{"formula": "YInGa₂O₆", "sg": "R3", "case": "neutral yttrium-on-indium antisite, 40-atom cell, from the pure elements", "xc": "PBEsol", "remark": "doubtful: it includes the strain energy of another functional's geometry", "defect formation energy [eV]": -4.61}
{"formula": "tricopper germanide", "sg": "P-6m2", "case": "neutral copper vacancy (next to 12 Cu), 36-atom cell, Cu-rich", "xc": "PBEsol", "remark": "doubtful", "defect formation energy [eV]": 1.35}
{"formula": "Hg₂Sb₂Te₅", "sg": "P-3m1", "case": "neutral fluorine interstitial defect, 36-atom cell, from the pure elements", "xc": "PET-MAD-S 1.6 (machine-learned potential)", "remark": "doubtful: it includes the strain energy of another functional's geometry", "defect formation energy [eV]": -1.63}
{"formula": "PdTe2", "sg": "P-3m1", "case": "neutral Te vacancy, 27-atom cell, Te-rich", "xc": "PBEsol", "defect formation energy [eV]": 1.75}
{"formula": "ordered Mg₀.₄Zn₀.₆O", "sg": "Imm2", "case": "neutral zinc vacancy (site 1 of 2), 30-atom cell, from the pure elements", "xc": "PBEsol", "defect formation energy [eV]": 6.08}
{"formula": "CSi3", "sg": "P3m1", "case": "neutral C-on-Si antisite (next to 1 C), 36-atom cell, C-rich", "xc": "LDA", "remark": "doubtful: it includes the strain energy of another functional's geometry", "defect formation energy [eV]": 0.57}
{"formula": "ZnAl₂SiO₆", "sg": "P-3m1", "case": "neutral silicon-on-zinc antisite, 40-atom cell, from the pure elements", "xc": "PBE+D3(BJ)", "defect formation energy [eV]": 0.19}
{"formula": "ordered W₀.₇₅Mo₀.₂₅Si₂", "sg": "P2/m", "case": "neutral tungsten vacancy (site 1 of 2), 24-atom cell, from the pure elements", "xc": "PBEsol", "defect formation energy [eV]": 3.34}